DFT results

crystal & case & functional & remark & result \\
\hline
Cu (110), bare & reaction Hf(NMe2)4 → C8H23HfN4* + H* (by C-H scission; Hf(NMe2)4 = tetrakis(dimethylamido)hafnium) at a full inhibitor layer of butanethiol (bound by BuSH → C4H9S* + ½ H2; 5.6 per nm²), less one molecule per cell,, A = 1.08 nm² per cell & rev-vdW-DF2//r²SCAN+rVV10 & not checked against measurements; a product has no bond to the surface, and might desorb; the inhibitors move aside, over an unknown barrier & reaction energy (from the separated reactants to the adsorbed products) 1.16 eV \\
Al(CH$_3$)$_2$(a) + RhCl(CO)$_2$(a) → Al(CH$_3$)$_2$Cl(a) + Rh(CO)$_2$(a) on a Rh(211) surface & - & optB88-vdW//rev-vdW-DF2 & this method puts whole depositions too far uphill & reaction energy (each species adsorbed separately) -0.10 eV \\
amorphous Si$_3$N$_4$ with 4.3×10¹⁴ cm⁻² NH$_2$ and 4.3×10¹⁴ cm⁻² NH & reaction N-H* + MoO2Cl2 → N-MoO2Cl* + HCl at a full inhibitor layer of 1,2,4-triazole (bound by triazole + NH2* → C2H2N3* + NH3; 3.4 per nm²), A = 1.16 nm² per cell & ωB97M-V//r²SCAN+rVV10 & not checked against measurements; its edge-sharing tetrahedra may be unusually reactive; one patch of a glass that a learned potential made; other bonds change too; the slab has a lower form & reaction energy (from the separated reactants to the adsorbed products) -0.10 eV; reaction energy (from the separated reactants to the separated products) 0.58 eV \\
the reaction Al(C2H5)2(Cp)* → Al(C2H5)(Cp)* + C2H5* on Al/Ni-terminated NiAl(110) & - & rev-vdW-DF2 & this method puts whole depositions too far uphill & reaction energy (each species adsorbed separately) 0.14 eV \\
transfer of one CH$_3$CH(CH$_2$)CH$_3$ ligand from adsorbed Al(CH$_3$CH(CH$_2$)CH$_3$)2 to the Al/Sc-terminated Al$_3$Sc(111) surface to leave adsorbed Al(CH$_3$CH(CH$_2$)CH$_3$) & - & RPBE//rev-vdW-DF2 & this method puts whole depositions too far uphill & reaction energy (each species adsorbed separately) 0.14 eV \\
Mo (110), bare & reaction Mo(CO)6 → Mo(CO)5* + CO* at a full inhibitor layer of 1,3-dimethylimidazol-2-ylidene (bound by IMe → C5H7N2* + ½ H2; 2.6 per nm²), less one molecule per cell,, A = 1.54 nm² per cell & rev-vdW-DF2//r²SCAN+rVV10 & not checked against measurements & reaction energy (from the separated reactants to the adsorbed products) -4.54 eV \\
amorphous SiO2 with 4.1 OH per nm² & reaction O-H* + Ru(PhEt)(Et-chd) → O-Ru(PhEt)(Et-chd·H)* (Ru(PhEt)(Et-chd) = (1-ethyl-1,4-cyclohexadiene)(ethylbenzene)ruthenium) at a full inhibitor layer of acetic acid (bound by AcOH + OH* → C2H3O2* + H2O; 3.4 per nm²), 1.45 nm² cell & optB88-vdW//r²SCAN+rVV10 & not checked against measurements; a spectator ligand has slipped on or left its metal; one patch of a glass that a learned potential made; the slab has a lower form & reaction energy (from the separated reactants to the adsorbed products) 0.85 eV \\
hydroxylated m-ZrO$_2$($\bar{1}$11), bridging OH coverage 4.5 nm⁻² & reaction [C4H10O3P]H* + HfCl4 → [C4H10O3P]HfCl3* + HCl at a full inhibitor layer of butylphosphonic acid (bound by BuPO3H2 + OH* → PC4H10O3* + H2O; 4.5 per nm²), less one molecule per cell,, A = 1.33 nm² per cell & r²SCAN+rVV10 & not checked against measurements; a chelated product may be lower; the reference layer relaxed to a lower form & reaction energy (from the separated reactants to the separated products) -0.87 eV \\